Simulation summary

Calculations on Nb6Ta2V [#2] with r²SCAN yield an average Bader volume of Ta of 18.8 Å^3, an average Bader volume of Nb of 17.8 Å^3 and an average Bader volume of V of 14.4 Å^3. Calculations on NbPd4V [#12] with r²SCAN yield an average Bader volume of Nb of 13.1 Å^3, an average Bader volume of V of 10.5 Å^3 and an average Bader volume of Pd of 16.7 Å^3. Calculations on CH4FrN3 [#62] with r2SCAN+rVV10 yield an average Bader volume of Fr of 37.0 Å^3, an average Bader volume of C of 4.6 Å^3, an average Bader volume of N of 16.0 Å^3 and an average Bader volume of H of 3.3 Å^3. With r2SCAN+rVV10, we obtain for CuGdSrTe3 [#63] an average Bader volume of Sr of 20.5 Å^3, an average Bader volume of Gd of 18.2 Å^3, an average Bader volume of Cu of 16.3 Å^3 and an average Bader volume of Te of 41.1 Å^3. Calculations on GaP2S3Y6 [#12] with r²SCAN yield an average Bader volume of Y of 15.5 Å^3, an average Bader volume of Ga of 32.4 Å^3, an average Bader volume of P of 30.2 Å^3 and an average Bader volume of S of 28.4 Å^3. Calculations on Ge3La2Pt4Ti [#115] with r²SCAN yield an average Bader volume of La of 21.1 Å^3, an average Bader volume of Ti of 11.0 Å^3, an average Bader volume of Pt of 23.7 Å^3 and an average Bader volume of Ge of 15.9 Å^3. With r2SCAN+rVV10, we obtain for PtS2Te3Y6 [#12] an average Bader volume of Y of 16.1 Å^3, an average Bader volume of Pt of 37.5 Å^3, an average Bader volume of Te of 39.3 Å^3 and an average Bader volume of S of 28.9 Å^3. With r²SCAN, we obtain for IrRh6Ti [#225] an average Bader volume of Ti of 8.9 Å^3, an average Bader volume of Rh of 14.4 Å^3 and an average Bader volume of Ir of 15.4 Å^3. Calculations on HSiTa2 [#140] with r²SCAN yield an average Bader volume of Ta of 14.5 Å^3, an average Bader volume of Si of 16.2 Å^3 and an average Bader volume of H of 4.5 Å^3. Calculations on Br2Co2SeTe [#25] with r2SCAN+rVV10 yield an average Bader volume of Co of 11.0 Å^3, an average Bader volume of Te of 25.5 Å^3, an average Bader volume of Se of 23.4 Å^3 and an average Bader volume of Br of 30.7 Å^3. Calculations on AuIn3Y [#107] with r²SCAN yield an average Bader volume of Y of 19.0 Å^3, an average Bader volume of Au of 28.5 Å^3 and an average Bader volume of In of 24.7 Å^3. Calculations on CuIn2Mg6 [#189] with r²SCAN yield an average Bader volume of Mg of 8.2 Å^3, an average Bader volume of Cu of 44.6 Å^3 and an average Bader volume of In of 47.5 Å^3. With r²SCAN, we obtain for Ca7H12I2 [#174] an average Bader volume of Ca of 13.6 Å^3, an average Bader volume of H of 11.6 Å^3 and an average Bader volume of I of 36.5 Å^3. With r2SCAN+rVV10, we obtain for Cl6In3Li [#225] an average Bader volume of Li of 3.5 Å^3, an average Bader volume of In of 24.6 Å^3 and an average Bader volume of Cl of 28.6 Å^3. Calculations on C10H8Cl2Fe [C2/c] with r2SCAN+rVV10 yield an average Bader volume of Fe of 10.2 Å^3, an average Bader volume of C of 10.1 Å^3, an average Bader volume of H of 6.1 Å^3 and an average Bader volume of Cl of 29.0 Å^3. Calculations on B2F10HYb [#11] with r²SCAN yield an average Bader volume of Yb of 11.5 Å^3, an average Bader volume of B of 1.0 Å^3, an average Bader volume of H of 0.9 Å^3 and an average Bader volume of F of 13.7 Å^3. Calculations on Ga3Sr [#194] with r²SCAN yield an average Bader volume of Sr of 20.1 Å^3 and an average Bader volume of Ga of 24.3 Å^3. Calculations on AgInS4Te [#74] with r²SCAN yield an average Bader volume of Ag of 23.0 Å^3, an average Bader volume of In of 15.2 Å^3, an average Bader volume of Te of 20.3 Å^3 and an average Bader volume of S of 26.8 Å^3. Calculations on Ge2RuTb2 [#12] with r²SCAN yield an average Bader volume of Tb of 18.2 Å^3, an average Bader volume of Ru of 21.6 Å^3 and an average Bader volume of Ge of 22.8 Å^3. Calculations on C8H18Si2 [#14] with r2SCAN+rVV10 yield an average Bader volume of Si of 4.4 Å^3, an average Bader volume of C of 16.1 Å^3 and an average Bader volume of H of 7.4 Å^3. With r²SCAN, we obtain for Ca3MgPd8 [#160] an average Bader volume of Ca of 13.4 Å^3, an average Bader volume of Mg of 7.6 Å^3 and an average Bader volume of Pd of 21.5 Å^3. With r²SCAN, we obtain for Ca2Ir2Sb [#15] an average Bader volume of Ca of 13.7 Å^3, an average Bader volume of Ir of 28.1 Å^3 and an average Bader volume of Sb of 26.7 Å^3. With r²SCAN, we obtain for Zn12InGa7 [R-3m] an average Bader volume of Zn of 16.0 Å^3, an average Bader volume of In of 23.2 Å^3 and an average Bader volume of Ga of 17.9 Å^3. With r²SCAN, we obtain for Ba2RhPt3Sb4 [P-4m2] an average Bader volume of Ba of 25.2 Å^3, an average Bader volume of Rh of 21.9 Å^3, an average Bader volume of Pt of 25.4 Å^3 and an average Bader volume of Sb of 23.2 Å^3. With r²SCAN, we obtain for Pd3Pt3Rh [#148] an average Bader volume of Rh of 14.0 Å^3, an average Bader volume of Pd of 14.3 Å^3 and an average Bader volume of Pt of 16.0 Å^3. With r2SCAN+rVV10, we obtain for AgAlHg2Te4 [#121] an average Bader volume of Ag of 25.5 Å^3, an average Bader volume of Hg of 29.3 Å^3, an average Bader volume of Al of 8.7 Å^3 and an average Bader volume of Te of 41.6 Å^3. With r²SCAN, we obtain for RbSi [#142] an average Bader volume of Rb of 30.7 Å^3 and an average Bader volume of Si of 36.4 Å^3. With r2SCAN+U, we obtain for Y2CoPdO6 [P21/c] an average Bader volume of Y of 12.0 Å^3, an average Bader volume of Co of 8.4 Å^3, an average Bader volume of Pd of 10.8 Å^3 and an average Bader volume of O of 11.8 Å^3. Calculations on Sr2CoCuSn4 [Amm2] with r²SCAN yield an average Bader volume of Sr of 20.2 Å^3, an average Bader volume of Co of 18.1 Å^3, an average Bader volume of Cu of 18.9 Å^3 and an average Bader volume of Sn of 31.2 Å^3. With r²SCAN, we obtain for GaIn5S6 [#11] an average Bader volume of In of 21.0 Å^3, an average Bader volume of Ga of 23.6 Å^3 and an average Bader volume of S of 28.7 Å^3. Calculations on CaPb2Se6Sn3 [#12] with r2SCAN+rVV10 yield an average Bader volume of Ca of 14.2 Å^3, an average Bader volume of Pb of 25.6 Å^3, an average Bader volume of Sn of 23.7 Å^3 and an average Bader volume of Se of 32.4 Å^3. With r²SCAN, we obtain for Ga3Pt2Sr3 [#63] an average Bader volume of Sr of 20.4 Å^3, an average Bader volume of Pt of 30.7 Å^3 and an average Bader volume of Ga of 25.3 Å^3.